First-principles data

We ran PBEsol on Si incorporated on the Ge sublattice (next to 4 Ce, 1 Ge, 2 Lu and 2 Mg) in orthorhombic MgCeLuGe2 in Cmmm, #65 (25% Si-doped) and found that its unit cell dimension a is 9.989 Å, its lattice constant b is 10.27 Å, its c is 4.205 Å, its avg. dopant–NN distance (9 neighbors) is 2.902 Å and its lattice volume change on a per-atom basis is -0.862 %.
When orthorhombic Ta$_{2}$NbCN$_{2}$ in Amm2 is calculated with PBE, the unit cell dimension a is 2.929 Å, the lattice constant b is 9.227 Å, the c is 5.225 Å, the crystallographic density D$_{x}$ is 11.63 g/cm^3, the mean nearest-neighbour (NN) spacing is 2.106 Å and the min. internuclear distance is 2.058 Å.
We ran PBE+D3(BJ) on γ-InSe in R3m and found that its unit cell dimension a is 4.033 Å, its c is 24.87 Å, its crystallographic density D$_{x}$ is 5.512 g/cm^3, its mean nearest-neighbour (NN) spacing is 2.659 Å and its average layer spacing d$_{avg}$ is 8.289 Å. When InSe (R3m) is measured, a = 4.02, c = 25.05 Å (rhombohedral) and the density is 5.53 g/cm³ (rhombohedral).
When iron substituting for cadmium (site 2 of 2) in orthorhombic AgCd$_{2}$AlTe$_{4}$ in Amm2 (dopant: Fe, 25%) is calculated with r2SCAN, the unit cell dimension a is 8.983 Å, the lattice constant b is 8.901 Å, the c is 12.88 Å, the avg. dopant–NN distance (4 neighbors) is 2.676 Å and the lattice volume change on a per-atom basis is -2.537 %.
When germanium substituting for phosphorus (site 2 of 5) in monoclinic In$_{7}$N$_{2}$P$_{5}$ in Cm (dopant: Ge, 10%) is calculated with PBE, the unit cell dimension a is 13.33 Å, the lattice constant b is 4.009 Å, the c is 12.18 Å, the avg. dopant–NN distance (4 neighbors) is 2.626 Å and the lattice volume change on a per-atom basis is 0.930 %.
When Hf2SSeTe2 in P3m1, #156 is calculated with PBE+D3(BJ), the unit cell dimension a is 3.760 Å and the c is 25.20 Å.
When ZrTiGe2O8 in Immm is calculated with PBEsol, the unit cell dimension a is 5.946 Å, the lattice constant b is 6.460 Å and the c is 6.576 Å.
When antimony substituting for tellurium in wurtzite MgTe in P6$_{3}$mc (1 out of 18) is calculated with PBEsol, the unit cell dimension a is 4.548 Å, the c is 7.475 Å, the avg. dopant–NN distance (4 neighbors) is 2.806 Å and the lattice volume change on a per-atom basis is 0.201 %.
When cadmium substituting for gallium in rhombohedral InGaAsSb in R3m (1 out of 7) is calculated with LDA, the unit cell dimension a is 4.243 Å, the c is 21.36 Å, the avg. dopant–NN distance (4 neighbors) is 2.673 Å and the lattice volume change on a per-atom basis is 0.205 %.
When chlorine substituting for selenium in orthorhombic CdZnSeTe in Pmm2 (1 out of 8) is calculated with PBE, the unit cell dimension a is 4.435 Å, the lattice constant b is 4.389 Å, the c is 6.208 Å, the avg. dopant–NN distance (4 neighbors) is 2.978 Å and the lattice volume change on a per-atom basis is 2.140 %.
We ran PBE on silver substituting for cobalt in tetragonal CoNi$_{2}$S$_{4}$ in I4$_{1}$/amd (1 out of 4) and found that its unit cell dimension a is 6.713 Å, its c is 9.568 Å, its avg. dopant–NN distance (4 neighbors) is 2.414 Å and its lattice volume change on a per-atom basis is 4.215 %.
We ran PBE on phosphorus substituting for carbon (next to 3 Nb and 2 Ta) in hexagonal TaNbC$_{2}$ in P-6m2 (1 out of 16) and found that its unit cell dimension a is 3.743 Å, its c is 4.471 Å, its avg. dopant–NN distance (5 neighbors) is 2.355 Å and its lattice volume change on a per-atom basis is 2.744 %.
When strontium substituting for potassium (20-fold site) in aphthitalite (K$_{3}$NaS$_{2}$O$_{8}$) (1 out of 9) is calculated with PBEsol, the unit cell dimension a is 5.725 Å, the c is 7.364 Å, the mean dopant–nearest-neighbour distance is 2.447 Å and the lattice volume change on a per-atom basis is 3.033 %.
We ran PBE on lead substituting for gallium in rhombohedral InGaN$_{2}$ in R3m (1 out of 7) and found that its unit cell dimension a is 3.441 Å, its c is 16.85 Å, its avg. dopant–NN distance (4 neighbors) is 2.303 Å and its lattice volume change on a per-atom basis is 3.666 %.
When Sn2Si3C2Ge3 in P1 is calculated with PBE, the unit cell dimension a is 3.753 Å, the lattice constant b is 5.409 Å and the c is 9.999 Å.
When chlorine substituting for selenium in 2H-WSe$_{2}$ ((0001)-oriented, in-plane biaxial strain of +4.5%, 1 of 16 sites doped) is calculated with PBE+D3(BJ), the unit cell dimension a is 3.428 Å, the c is 12.52 Å, the avg. dopant–NN distance (3 neighbors) is 2.514 Å and the lattice volume change on a per-atom basis is -0.444 %.